Relaxed structures from a DFT study of Ti on Ga's site at the threading mixed (a+c) dislocation in GaN (P63mc)

They can include metastable forms and reference structures, such as a clean host or a free molecule. Learned potentials proposed many of the starting structures, and made any amorphous part.

The defect in the dipole's cell (Ga335N336Ti, charge -1), relaxed in r2SCAN:
672
Lattice="19.2073 -19.3712 2.4399 18.9034 19.3712 -3.2153 0 0 10.3674" pbc="T T T"
N 16.955 11.994 -1.863
N 21.711 9.215 -1.775
N 20.171 11.985 -1.754
N 23.338 11.995 -1.792
N 15.486 14.843 -1.803
N 18.731 14.769 -1.652
Ga 13.677 10.169 -1.55
N 21.923 14.763 -1.632
Ga 28.052 7.436 -1.515
Ga 26.456 10.157 -1.374
N 20.632 17.537 -1.424
N 17.458 17.575 -1.432
Ga 16.894 10.12 -1.273
Ga 15.339 12.95 -1.312
Ga 24.921 7.421 -1.205
Ga 23.303 10.157 -1.179
Ga 24.94 12.913 -1.184
Ga 26.629 4.71 -1.139
Ga 18.55 7.351 -1.139
Ga 21.762 7.387 -1.086
Ga 20.117 10.133 -1.147
Ga 18.575 12.9 -1.124
Ga 21.776 12.906 -1.087
Ga 17.159 15.704 -0.991
Ga 20.339 4.614 -0.911
Ga 23.517 4.646 -0.942
Ga 20.361 15.673 -0.932
Ga 28.594 2.084 -0.835
Ga 25.464 1.912 -0.705
Ga 19.083 18.455 -0.703
Ga 35.345 0.974 -0.601
Ga 32.229 1.231 -0.623
Ga 19.144 1.824 -0.62
Ga 22.305 1.866 -0.632
Ga 30.325 -0.543 -0.501
N 32.548 4.778 -0.413
Ga 21.063 -0.926 -0.292
Ga 24.224 -0.888 -0.322
Ga 27.364 -0.806 -0.343
N 7.078 4.641 -0.276
Ga 12.85 0.538 -0.121
Ga 34.151 3.791 -0.128
N 10.351 4.575 -0.109
N 8.86 7.396 -0.06
Ga 26.215 -3.629 0.021
Ga 9.882 0.841 0.035
Ga 6.732 0.912 0.044
N 31.298 -4.395 0.114
Ga 3.568 0.919 0.057
N 10.522 10.206 0.1
Ga 29.487 -3.549 0.24
N 12.117 7.324 0.222
Ga 16.794 -3.799 0.32
Ga 5.441 3.696 0.267
Ga 8.652 3.665 0.335
N 29.551 4.79 0.266
N 13.713 4.41 0.405
N 27.98 7.469 0.426
N 13.721 10.179 0.423
Ga 7.208 6.47 0.457
Ga 11.925 3.576 0.561
Ga 10.426 6.414 0.642
N 15.328 7.283 0.593
N 26.407 10.183 0.571
Ga 31.271 -6.283 0.725
N 12.201 -4.77 0.725
Ga 31.194 4.063 0.715
N 24.894 7.417 0.741
N 16.917 10.122 0.693
N 15.375 12.968 0.655
Ga 15.397 -6.588 0.833
N 26.596 4.686 0.805
N 18.566 7.331 0.824
N 20.116 10.135 0.811
N 23.28 10.167 0.771
N 18.573 12.917 0.836
N 24.895 12.946 0.765
N 10.64 -7.434 0.883
N 17.13 4.506 0.931
Ga 29.608 6.594 0.878
N 21.761 7.375 0.869
Ga 12.08 9.207 0.868
N 21.751 12.928 0.867
N 33.5 -1.65 1.025
N 20.363 4.582 1.049
N 23.524 4.622 1.01
Ga 13.672 6.29 1.019
N 17.135 15.729 0.969
N 20.326 15.704 1.024
N 28.632 1.995 1.113
Ga 28.02 9.267 1.058
Ga 13.693 12.058 1.073
N 7.55 -7.389 1.235
Ga 13.844 -4.067 1.186
Ga 15.276 9.176 1.191
Ga 12.274 -6.585 1.333
N 9.224 -4.664 1.268
Ga 33.149 -3.522 1.274
N 32.215 1.344 1.307
N 19.169 1.78 1.34
N 22.332 1.833 1.325
N 25.49 1.871 1.253
Ga 26.509 6.528 1.308
Ga 24.882 9.247 1.339
N 19.045 18.494 1.25
N 30.312 -0.582 1.409
N 35.344 1.036 1.355
N 16.013 1.636 1.358
Ga 28.206 3.83 1.393
Ga 16.953 6.401 1.407
Ga 18.511 9.2 1.406
Ga 16.933 11.983 1.353
Ga 23.341 11.991 1.441
Ga 15.447 14.806 1.407
Ga 10.691 -9.242 1.496
N 6.16 -4.608 1.497
Ga 20.193 6.451 1.549
Ga 23.376 6.478 1.517
Ga 21.719 9.225 1.455
Ga 20.158 11.977 1.471
N 11.203 -1.985 1.567
N 24.248 -0.927 1.633
N 27.384 -0.863 1.61
Ga 15.612 3.508 1.595
Ga 18.702 14.747 1.569
Ga 21.903 14.746 1.597
N 8.058 -1.849 1.686
N 14.768 -1.362 1.71
N 17.907 -1.057 1.727
N 21.086 -0.966 1.665
Ga 18.815 3.653 1.748
Ga 25.144 3.731 1.673
Ga 9.163 -6.505 1.779
Ga 10.829 -3.823 1.85
N 4.896 -1.832 1.763
Ga 35.146 -0.847 1.767
N 12.833 0.568 1.809
Ga 22.003 3.698 1.768
N 34.132 3.875 1.808
Ga 17.428 17.542 1.797
Ga 20.601 17.514 1.803
N 23.035 -3.713 1.946
Ga 32.121 -0.571 1.918
N 19.876 -3.75 2.024
N 26.242 -3.678 1.983
N 3.593 0.943 2.012
N 6.756 0.94 1.998
N 9.897 0.882 1.987
Ga 23.972 0.95 2.043
Ga 27.15 1.028 1.973
Ga 30.314 1.399 1.971
N 23.069 -14.724 2.128
Ga 7.766 -3.709 2.136
Ga 17.673 0.829 2.109
Ga 20.81 0.91 2.08
N 19.899 -14.72 2.195
N 21.623 -6.487 2.191
N 24.817 -6.46 2.173
N 29.509 -3.57 2.187
Ga 33.808 2.027 2.156
N 5.468 3.72 2.225
N 21.628 -11.979 2.273
N 24.826 -11.968 2.255
N 23.268 -9.225 2.263
N 26.486 -9.199 2.322
N 28.057 -6.403 2.322
N 16.772 -3.881 2.257
Ga 4.63 -3.692 2.257
Ga 14.655 0.577 2.255
N 8.683 3.699 2.298
N 16.779 -14.655 2.382
N 18.472 -11.966 2.431
N 20.092 -9.245 2.361
N 18.474 -6.536 2.374
Ga 19.561 -1.883 2.443
Ga 22.724 -1.84 2.385
Ga 25.89 -1.791 2.377
Ga 29.061 -1.673 2.365
Ga 12.883 -1.406 2.411
Ga 9.706 -1.004 2.389
N 7.231 6.488 2.417
Ga 19.609 -18.45 2.535
Ga 16.396 -2.034 2.537
Ga 3.346 -0.923 2.494
Ga 6.52 -0.931 2.455
N 11.958 3.596 2.519
N 31.077 3.778 2.535
N 16.935 -9.253 2.618
N 10.462 6.43 2.609
Ga 21.471 -15.683 2.729
N 15.331 -11.933 2.743
N 31.34 -6.297 2.703
Ga 21.495 -4.622 2.692
Ga 24.673 -4.583 2.668
Ga 11.563 1.699 2.718
Ga 2.039 1.849 2.74
Ga 8.384 1.818 2.729
Ga 5.21 1.851 2.716
Ga 18.329 -15.673 2.842
Ga 23.238 -7.37 2.846
N 15.338 -6.556 2.772
Ga 27.929 -4.498 2.796
N 29.544 6.543 2.814
N 12.116 9.197 2.841
Ga 20.056 -12.918 2.943
Ga 23.219 -12.907 2.856
Ga 21.694 -10.153 2.94
Ga 24.873 -10.125 2.914
Ga 26.443 -7.326 2.901
Ga 18.39 -4.683 2.861
Ga 7.096 4.614 2.945
Ga 32.672 4.721 2.88
Ga 28.083 -10.112 3.038
N 13.783 -9.236 3.007
Ga 20.088 -7.41 2.952
N 13.725 -3.776 3.003
N 13.734 6.299 2.998
N 27.969 9.243 2.999
N 13.717 12.063 3.048
Ga 18.548 -10.163 3.118
Ga 29.678 -7.271 3.139
Ga 10.357 4.532 3.104
Ga 16.93 -12.886 3.174
N 12.195 -11.89 3.191
Ga 16.966 -7.439 3.235
N 33.113 -3.532 3.215
Ga 8.848 7.381 3.156
N 15.307 9.171 3.163
N 12.212 -6.524 3.272
Ga 15.317 -4.719 3.33
N 28.093 3.741 3.326
N 26.449 6.489 3.252
N 24.852 9.233 3.286
Ga 10.487 10.196 3.312
N 16.959 11.989 3.32
Ga 15.408 -10.146 3.443
N 10.633 -9.204 3.437
Ga 31.363 -4.426 3.359
N 16.978 6.38 3.373
Ga 12.078 7.301 3.432
N 18.526 9.193 3.367
N 21.712 9.215 3.409
N 20.172 11.983 3.429
N 23.338 11.995 3.392
N 15.492 14.827 3.377
N 15.539 3.522 3.53
Ga 29.701 4.746 3.523
N 20.181 6.427 3.507
N 23.338 6.448 3.468
N 18.733 14.765 3.531
Ga 13.821 -12.813 3.572
N 25.066 3.678 3.62
Ga 13.757 4.421 3.644
Ga 13.677 10.166 3.633
N 21.924 14.761 3.552
Ga 13.837 -7.446 3.669
N 9.103 -6.461 3.722
N 35.115 -0.806 3.716
N 18.767 3.622 3.706
N 21.945 3.656 3.722
Ga 28.051 7.444 3.679
N 10.734 -3.738 3.786
N 32.097 -0.5 3.837
Ga 15.295 7.292 3.804
Ga 26.455 10.16 3.811
N 20.634 17.533 3.759
N 17.459 17.564 3.754
Ga 12.263 -10.111 3.865
N 27.044 0.96 3.929
N 30.157 1.238 3.859
Ga 16.896 10.116 3.911
Ga 15.342 12.94 3.869
Ga 12.349 -4.728 3.97
N 20.748 0.86 4.033
N 23.892 0.893 3.998
Ga 26.623 4.714 4.047
Ga 18.55 7.35 4.045
Ga 24.919 7.422 3.979
Ga 20.118 10.132 4.037
Ga 23.303 10.157 4.004
Ga 24.94 12.914 4
Ga 10.707 -7.418 4.126
N 7.7 -3.659 4.082
N 17.621 0.79 4.058
N 33.808 2.113 4.104
Ga 17.085 4.557 4.144
Ga 21.762 7.387 4.098
Ga 18.576 12.897 4.059
Ga 21.777 12.906 4.097
N 4.58 -3.653 4.208
N 14.617 0.551 4.189
Ga 23.515 4.647 4.243
Ga 17.158 15.695 4.191
N 22.668 -1.893 4.339
N 25.835 -1.854 4.331
N 28.986 -1.783 4.326
Ga 33.451 -1.668 4.251
N 12.827 -1.327 4.347
N 9.648 -0.952 4.348
Ga 20.338 4.614 4.272
Ga 20.361 15.671 4.251
N 19.508 -1.937 4.397
N 3.299 -0.883 4.448
N 6.464 -0.884 4.41
Ga 28.556 2.075 4.357
N 19.626 -18.418 4.491
Ga 7.577 -7.389 4.476
Ga 9.254 -4.692 4.511
N 16.392 -2.111 4.487
Ga 25.447 1.91 4.485
Ga 19.085 18.451 4.477
N 21.445 -4.662 4.644
N 24.642 -4.62 4.628
Ga 35.298 0.995 4.566
Ga 15.988 1.713 4.581
Ga 19.142 1.824 4.564
Ga 22.299 1.866 4.553
N 21.492 -15.659 4.683
Ga 6.152 -4.624 4.732
Ga 30.347 -0.525 4.678
Ga 32.03 1.548 4.661
N 11.5 1.782 4.676
N 1.996 1.889 4.692
N 5.168 1.891 4.671
N 8.345 1.866 4.685
N 18.339 -15.638 4.79
N 23.231 -12.89 4.811
N 23.219 -7.386 4.801
N 18.316 -4.736 4.805
N 27.914 -4.555 4.765
Ga 11.151 -2.073 4.8
Ga 27.371 -0.811 4.836
N 32.59 4.863 4.793
N 20.054 -12.899 4.893
N 21.683 -10.15 4.891
N 24.88 -10.123 4.872
N 20.046 -7.427 4.9
N 26.446 -7.345 4.865
Ga 8.026 -1.884 4.913
Ga 14.738 -1.282 4.947
Ga 17.888 -0.995 4.949
Ga 21.064 -0.926 4.891
Ga 24.226 -0.889 4.86
N 7.078 4.641 4.907
N 28.107 -10.114 5.004
Ga 4.867 -1.854 4.992
N 16.907 -12.855 5.115
N 18.518 -10.158 5.062
N 29.713 -7.293 5.113
Ga 12.85 0.538 5.063
Ga 34.145 3.82 5.056
N 10.351 4.575 5.075
N 8.86 7.397 5.124
N 16.903 -7.463 5.177
Ga 23.013 -3.677 5.174
Ga 26.216 -3.632 5.206
Ga 9.882 0.841 5.218
Ga 3.564 0.92 5.239
Ga 6.731 0.912 5.227
Ga 18.08 -17.5 5.256
N 15.203 -4.807 5.267
N 31.304 -4.404 5.304
Ga 19.865 -3.709 5.256
N 10.522 10.208 5.284
Ga 19.945 -14.755 5.43
Ga 23.101 -14.751 5.357
N 15.36 -10.146 5.382
Ga 21.625 -6.461 5.423
Ga 24.802 -6.43 5.399
Ga 29.484 -3.544 5.416
N 12.117 7.325 5.406
N 13.763 -12.815 5.507
Ga 21.656 -11.99 5.506
Ga 24.835 -11.977 5.481
Ga 23.274 -9.215 5.493
Ga 26.473 -9.191 5.544
Ga 28.022 -6.376 5.543
Ga 16.795 -3.797 5.503
Ga 5.441 3.696 5.451
Ga 8.652 3.665 5.518
N 29.586 4.814 5.452
Ga 16.844 -14.705 5.625
Ga 20.118 -9.238 5.597
N 13.766 -7.472 5.609
Ga 18.497 -6.507 5.615
N 13.713 4.41 5.589
Ga 7.208 6.47 5.641
N 27.993 7.472 5.617
N 13.721 10.179 5.607
Ga 18.52 -11.986 5.671
Ga 11.925 3.576 5.745
Ga 31.182 3.777 5.681
N 12.202 -10.126 5.803
Ga 10.426 6.414 5.826
N 15.328 7.283 5.777
N 26.408 10.185 5.755
N 15.378 12.96 5.838
Ga 16.984 -9.262 5.859
Ga 31.271 -6.289 5.909
N 12.202 -4.769 5.909
N 24.895 7.419 5.925
N 16.918 10.12 5.877
N 24.895 12.947 5.949
Ga 15.394 -11.962 5.99
Ga 15.399 -6.585 6.016
N 26.596 4.693 5.986
N 18.566 7.33 6.008
N 20.116 10.134 5.994
N 23.28 10.167 5.955
N 18.575 12.914 6.02
N 10.641 -7.432 6.065
N 17.13 4.506 6.115
Ga 29.634 6.582 6.06
N 21.762 7.375 6.052
Ga 12.08 9.208 6.052
N 21.751 12.928 6.051
N 33.491 -1.687 6.201
N 20.364 4.582 6.233
N 23.525 4.623 6.194
Ga 13.671 6.29 6.203
Ga 28.023 9.269 6.24
N 17.137 15.722 6.153
N 20.327 15.703 6.208
Ga 13.842 -9.267 6.252
N 28.641 2.012 6.304
Ga 13.693 12.057 6.258
Ga 12.272 -11.93 6.437
N 7.55 -7.387 6.419
Ga 13.845 -4.065 6.369
Ga 33.142 -3.554 6.431
N 25.487 1.875 6.441
Ga 15.276 9.175 6.375
N 19.046 18.493 6.432
Ga 12.274 -6.584 6.516
N 9.225 -4.664 6.451
N 35.407 1.015 6.519
N 16.013 1.636 6.542
N 19.169 1.781 6.523
N 22.33 1.834 6.51
Ga 28.231 3.859 6.546
Ga 26.515 6.533 6.488
Ga 24.883 9.248 6.523
Ga 16.935 11.979 6.538
N 30.301 -0.474 6.616
N 32.376 1.19 6.623
Ga 16.953 6.401 6.59
Ga 18.512 9.199 6.59
Ga 21.72 9.225 6.639
Ga 23.341 11.991 6.625
Ga 15.454 14.792 6.591
Ga 10.692 -9.24 6.68
N 6.16 -4.607 6.681
Ga 20.194 6.451 6.733
Ga 23.379 6.479 6.7
Ga 20.159 11.976 6.655
N 11.203 -1.984 6.75
N 21.085 -0.965 6.849
N 24.245 -0.925 6.815
N 27.371 -0.847 6.782
Ga 15.613 3.508 6.779
Ga 18.704 14.744 6.753
Ga 21.903 14.746 6.781
N 4.897 -1.833 6.947
N 8.059 -1.849 6.87
N 14.768 -1.361 6.893
N 17.908 -1.056 6.911
Ga 35.141 -0.858 6.935
Ga 18.815 3.653 6.932
Ga 25.15 3.735 6.857
Ga 9.164 -6.505 6.962
Ga 10.829 -3.823 7.034
N 12.833 0.568 6.993
Ga 22.004 3.699 6.952
N 34.13 3.854 6.995
Ga 17.431 17.536 6.975
Ga 20.602 17.513 6.986
N 23.036 -3.712 7.13
Ga 32.107 -0.641 7.107
Ga 27.165 1.046 7.148
Ti 30.519 1.669 7.137
N 18.037 -17.453 7.206
N 19.877 -3.748 7.207
N 26.244 -3.671 7.168
N 3.6 0.942 7.195
N 6.759 0.94 7.181
N 9.897 0.882 7.17
Ga 23.973 0.952 7.227
N 23.069 -14.724 7.311
Ga 7.766 -3.709 7.319
Ga 17.673 0.83 7.293
Ga 20.81 0.911 7.264
Ga 33.925 1.997 7.33
N 19.901 -14.719 7.38
N 24.827 -11.967 7.439
N 23.27 -9.223 7.447
N 21.625 -6.486 7.375
N 24.819 -6.458 7.357
N 16.774 -3.878 7.44
Ga 4.63 -3.693 7.44
N 29.513 -3.538 7.361
Ga 14.655 0.578 7.439
N 5.468 3.721 7.409
N 21.63 -11.978 7.457
N 20.095 -9.243 7.544
N 26.488 -9.195 7.506
N 28.061 -6.392 7.508
Ga 29.055 -1.629 7.516
N 8.684 3.699 7.481
N 16.791 -14.644 7.567
N 18.476 -11.961 7.615
N 18.477 -6.532 7.558
Ga 19.561 -1.882 7.626
Ga 22.723 -1.838 7.568
Ga 25.89 -1.783 7.558
Ga 12.884 -1.407 7.595
Ga 9.707 -1.004 7.572
Ga 6.52 -0.931 7.638
N 7.231 6.489 7.601
Ga 19.597 -18.446 7.714
Ga 16.396 -2.032 7.72
Ga 3.347 -0.924 7.677
N 11.958 3.596 7.703
N 31.026 3.693 7.685
N 16.941 -9.243 7.801
N 10.462 6.431 7.793
Ga 21.471 -15.683 7.912
N 15.338 -11.909 7.93
N 31.341 -6.296 7.887
Ga 21.496 -4.621 7.875
Ga 24.675 -4.579 7.851
Ga 11.564 1.699 7.902
Ga 2.05 1.847 7.922
Ga 8.385 1.818 7.912
Ga 5.213 1.851 7.899
Ga 18.328 -15.672 8.025
Ga 23.22 -12.906 8.04
Ga 23.24 -7.369 8.03
N 15.34 -6.55 7.955
Ga 18.391 -4.68 8.044
Ga 27.938 -4.479 7.974
Ga 32.608 4.658 7.985
N 29.55 6.521 8.005
N 12.116 9.199 8.024
Ga 20.057 -12.917 8.127
Ga 21.695 -10.152 8.124
Ga 24.875 -10.123 8.098
Ga 20.09 -7.408 8.136
Ga 26.446 -7.32 8.085
Ga 7.097 4.615 8.129
Ga 28.084 -10.11 8.222
N 13.786 -9.225 8.191
N 13.726 -3.772 8.185
N 13.734 6.299 8.182
N 27.971 9.239 8.183
N 13.717 12.069 8.231
Ga 18.549 -10.159 8.301
Ga 29.678 -7.268 8.323
Ga 10.358 4.533 8.287
Ga 8.848 7.381 8.34
N 15.306 9.173 8.347
Ga 16.927 -12.876 8.355
N 12.198 -11.866 8.373
Ga 16.969 -7.433 8.419
N 33.126 -3.55 8.389
N 26.449 6.486 8.434
N 12.212 -6.519 8.456
Ga 15.318 -4.715 8.513
Ga 31.365 -4.424 8.541
N 28.093 3.737 8.5
N 24.852 9.232 8.47
Ga 10.487 10.198 8.495
Ga 15.412 -10.134 8.627
N 10.632 -9.194 8.62
N 16.978 6.381 8.557
Ga 12.078 7.302 8.615
N 18.525 9.195 8.551
N 15.54 3.522 8.714
Ga 29.712 4.718 8.689
N 20.181 6.427 8.69
N 23.339 6.448 8.651
Ga 13.814 -12.792 8.772
N 25.069 3.679 8.805
Ga 13.757 4.421 8.828
Ga 13.839 -7.438 8.853
N 9.102 -6.457 8.906
N 35.109 -0.818 8.89
N 18.768 3.622 8.889
N 21.947 3.656 8.906
Ga 12.262 -10.097 9.048
N 10.734 -3.735 8.97
N 32.076 -0.624 9.042
Ga 15.295 7.293 8.988
N 27.081 0.969 9.111
N 30.31 1.347 9.098
Ga 12.349 -4.724 9.154
N 17.622 0.79 9.242
N 20.753 0.861 9.218
N 23.904 0.895 9.182
Ga 10.706 -7.412 9.31
N 7.699 -3.657 9.265
N 33.862 2.084 9.275
Ga 17.086 4.557 9.328
N 4.58 -3.653 9.392
Ga 33.48 -1.744 9.432
N 14.617 0.551 9.372
N 22.667 -1.892 9.523
N 25.832 -1.847 9.514
N 28.96 -1.756 9.471
N 12.827 -1.326 9.531
N 9.647 -0.951 9.532
N 19.507 -1.938 9.581
N 3.299 -0.883 9.632
N 6.464 -0.884 9.594
N 19.648 -18.423 9.67
Ga 7.577 -7.388 9.659
Ga 9.253 -4.69 9.695
N 16.391 -2.111 9.671
N 21.444 -4.662 9.828
N 24.642 -4.618 9.811
Ga 15.989 1.712 9.764
N 21.493 -15.659 9.867
Ga 6.153 -4.624 9.916
N 27.918 -4.545 9.946
N 11.501 1.783 9.86
N 2.001 1.888 9.876
N 5.17 1.891 9.854
N 8.345 1.866 9.869
N 18.34 -15.641 9.977
N 23.231 -12.89 9.994
N 23.219 -7.386 9.985
N 26.447 -7.342 10.048
N 18.314 -4.738 9.99
Ga 11.15 -2.071 9.984
N 20.053 -12.9 10.077
N 21.682 -10.15 10.075
N 24.88 -10.121 10.056
N 20.045 -7.428 10.084
Ga 8.026 -1.883 10.096
Ga 14.738 -1.282 10.131
Ga 17.888 -0.996 10.133
N 18.515 -10.16 10.247
N 28.108 -10.113 10.188
Ga 4.867 -1.854 10.175
N 16.903 -12.861 10.298
N 29.713 -7.29 10.296
Ga 18.114 -17.507 10.434
N 16.9 -7.468 10.362
Ga 19.864 -3.71 10.44
Ga 23.013 -3.677 10.357
Ga 23.102 -14.751 10.54
N 15.202 -4.809 10.45
Ga 19.946 -14.755 10.613
N 15.353 -10.16 10.57
Ga 21.624 -6.461 10.607
Ga 24.801 -6.429 10.583
N 13.748 -12.849 10.712
Ga 21.655 -11.99 10.689
Ga 24.835 -11.976 10.665
Ga 23.274 -9.214 10.677
Ga 26.473 -9.189 10.727
Ga 28.022 -6.373 10.724
Ga 16.839 -14.709 10.806
Ga 20.116 -9.239 10.781
N 13.764 -7.475 10.793
Ga 18.495 -6.51 10.799
Ga 18.516 -11.989 10.853
N 12.199 -10.133 10.989
Ga 16.979 -9.27 11.043
Ga 15.385 -11.982 11.169
Ga 13.84 -9.271 11.435
Ga 12.267 -11.937 11.619
N 18.053 -17.458 12.39
